Calculated properties

When Si self-diffusion along the Σ5 (001) twist grain boundary in diamond-cubic Si (charge 0) is calculated with HSE06 (remark: not checked against measurements), the Si vacancy formation energy is 1.64 eV and the Si self-interstitial atom formation energy is 2.51 eV.